MnPZr (Pnma), (010) slab, slab thickness = 3.6 Å / r2SCAN / net moment 1.01 μB/atom
Pd5V2 (C2/c), (001) slab, slab thickness = 7.0 Å / TASK / net moment 0.69 μB/atom
AsCoO6Sr (P312), (11-20) slab, slab thickness = 9.7 Å / r²SCAN+rVV10 / net moment 0.22 μB/atom
V3W6Cr2, (110) film, about 8 Å thick (on the ordered crystal's own axes), with Mn for the outermost Cr / r2SCAN / net moment 0.30 μB/atom
Fe5Pt4Pd (P2/m), (110) surface, 4.6 Å film / HSE12s / net moment 1.91 μB/atom
NbMnRuAl (F-43m) / r2SCAN / net moment 0.25 μB/atom
Co2Ni5Pd2 (C2/m) / HSE06 (remark: doubtful: it relaxed to a cell whose proportions differ from the given one's by over 8%) / net moment 1.03 μB/atom
NpPt (Cmcm), (010) slab, slab thickness = 5.1 Å / LDA / net moment 2.05 μB/atom
CeAgPb (P63mc) / HSE12s / net moment 0.34 μB/atom
GaNi8Pt2 (C2/m), (110) slab, slab thickness = 10.4 Å / HSE06 / net moment 0.70 μB/atom
CaIrO3-type CoF3Na, (110) slab, slab thickness = 8.5 Å / PBEsol (remark: doubtful: the cell isn't fully relaxed) / net moment 0.60 μB/atom
Mo4ReS9Te (Cm), ultrathin sheet, 2L / rVV10 / net moment 0.02 μB/atom
Br2Cl4K2Ru (I4/mmm) / r²SCAN+D3(BJ)-ATM / net moment 0.22 μB/atom
CuLi14MnO9 (P3) / PBEsol / net moment 0.16 μB/atom
half-Heusler MnRhSb / r2SCAN / net moment 1.23 μB/atom; vs lab value: saturation moment per atom = 1.21 μB (C1_b half-Heusler)
AlCoLa2O6 (R-3), (11-20) slab, slab thickness = 5.4 Å / HSE06 / net moment 0.40 μB/atom